Simulation summary

am-InGaZnO$_4$, O atom (bonded to 1 Ga and 3 Zn; 3.24 Å from the defect) at interstitial H (charge -1; as a hydroxyl; nearest metals Ga at 2.2 Å, Ga at 2.5 Å, Ga at 2.7 Å, Zn at 2.8 Å and In at 3.0 Å) by HSE06 on r2SCAN geometries (remark: such values missed their lab check; a learned potential made the glass; metals trap two of the electrons, and in HSE06 such forms are almost never as stable as charge +1; includes a lasting rearrangement of the glass) -> quadrupole coupling C_Q of ¹⁷O 3.72 MHz